Formula; Symmetry; Method; Result
tetragonal Zr2ZnAl; P4/mmm; r2SCAN; "zirconium 4d occupation number per atom 3.3; zirconium 4d band centre (filled states only, Fermi level at zero) -1.71 eV; zinc 3d occupation number per atom 9.9; zinc 3d band centre (filled states only, Fermi level at zero) -7.21 eV; aluminum 3p occupation number per atom 2.5; aluminum 3p band centre (filled states only, Fermi level at zero) -2.48 eV"
orthorhombic CsNpSbO6; Imma; r2SCAN+U; "antimony 5s occupation number per atom 0.7; VBM-referenced center of mass of the occupied Sb 5s partial DOS -7.95 eV; antimony 5p occupation number per atom 1.0; VBM-referenced center of mass of the occupied Sb 5p partial DOS -4.59 eV; oxygen 2p occupation number per atom 4.8; VBM-referenced center of mass of the occupied O 2p partial DOS -2.20 eV"
trigonal RbTlNpBr6; P-31c; r2SCAN+U; "neptunium 5f occupation number per atom 3.8; VBM-referenced center of mass of the occupied Np 5f partial DOS -1.10 eV; bromine 4p occupation number per atom 5.4; VBM-referenced center of mass of the occupied Br 4p partial DOS -1.31 eV"
BaCa2In6O12; P-6; r2SCAN; "oxygen 2p occupation number per atom 5.1; VBM-referenced center of mass of the occupied O 2p partial DOS -1.55 eV"
trigonal K3V2MoO8; P-3m1; r2SCAN+U; "oxygen 2p occupation number per atom 4.9; VBM-referenced center of mass of the occupied O 2p partial DOS -3.52 eV"
rhombohedral CsRu(SO4)2; R-3; r2SCAN; "cesium 5p occupation number per atom 6.0; VBM-referenced center of mass of the occupied Cs 5p partial DOS -7.31 eV; ruthenium 4d occupation number per atom 6.2; VBM-referenced center of mass of the occupied Ru 4d partial DOS -2.08 eV; sulfur 3p occupation number per atom 1.2; VBM-referenced center of mass of the occupied S 3p partial DOS -8.07 eV"
Gd6FeBi2; P-62m; r2SCAN+rVV10; "bismuth 6s occupation number per atom 1.6; bismuth 6s band centre (filled states only, Fermi level at zero) -11.34 eV; bismuth 6p occupation number per atom 3.7; bismuth 6p band centre (filled states only, Fermi level at zero) -2.91 eV"
monoclinic Rb5AuO; C2/c; r2SCAN; "rubidium 4p occupation number per atom 6.0; rubidium 4p band centre (filled states only, Fermi level at zero) -12.87 eV; gold 5d occupation number per atom 9.9; gold 5d band centre (filled states only, Fermi level at zero) -3.96 eV; oxygen 2p occupation number per atom 5.3; oxygen 2p band centre (filled states only, Fermi level at zero) -1.65 eV"
monoclinic Ti2Se3S; Pm; r2SCAN+rVV10; "titanium 3d occupation number per atom 2.7; titanium 3d band centre (filled states only, Fermi level at zero) -3.12 eV; selenium 4p occupation number per atom 4.5; selenium 4p band centre (filled states only, Fermi level at zero) -2.95 eV; sulfur 3p occupation number per atom 4.6; sulfur 3p band centre (filled states only, Fermi level at zero) -3.47 eV"
trigonal TiNb3C2As2; P3m1; r2SCAN; "arsenic 4s occupation number per atom 1.5; arsenic 4s band centre (filled states only, Fermi level at zero) -11.82 eV; arsenic 4p occupation number per atom 3.6; arsenic 4p band centre (filled states only, Fermi level at zero) -3.91 eV"
orthorhombic Zr2NiPd; Amm2; r2SCAN; "zirconium 4d occupation number per atom 3.0; zirconium 4d band centre (filled states only, Fermi level at zero) -2.26 eV; nickel 3d occupation number per atom 8.8; nickel 3d band centre (filled states only, Fermi level at zero) -2.23 eV; palladium 4d occupation number per atom 9.1; palladium 4d band centre (filled states only, Fermi level at zero) -4.33 eV"
α-V4As3; -; r2SCAN; "vanadium 3d occupation number per atom 4.0; vanadium 3d band centre (filled states only, Fermi level at zero) -1.98 eV; arsenic 4s occupation number per atom 1.6; arsenic 4s band centre (filled states only, Fermi level at zero) -11.94 eV; arsenic 4p occupation number per atom 3.8; arsenic 4p band centre (filled states only, Fermi level at zero) -4.11 eV"